1. TiMo3N4 (space group P-3m1): MACE-MPA-0 (machine-learned potential) incompressibility 395 GPa
2. GaAlBi$_{2}$ (space group I$\bar{4}$2d, no. 122): PBEsol incompressibility 42 GPa